Computed values

wurtzite AlN [P63mc], C on N's site next to Ge on Al's site, charge +1, spin 1/2, about Cs symmetry, nucleus: Al with 4 N at 1.88 to 1.93 Å, 4.81 Å from the atom with the most spin | r²SCAN on HSE06 geometries (remark: the isotropic part lacks core polarization) | isotropic ²⁷Al hyperfine coupling a: 3.71 MHz | axial ²⁷Al hyperfine coupling b (A∥ = a + 2b): 1.43 MHz
alpha-Al₂O₃, Ge(Al)-Ge(Al), charge +1, spin 1/2, about C3 symmetry, nucleus: Al with 6 O at 1.83 to 2.01 Å, 3.7 Å from the atom with the most spin, mean of 3 alike | HSE (remark: this charge is never the stable one; the isotropic part lacks core polarization) | isotropic ²⁷Al hyperfine coupling a: 5.64 MHz | axial ²⁷Al hyperfine coupling b (A∥ = a + 2b): 0.62 MHz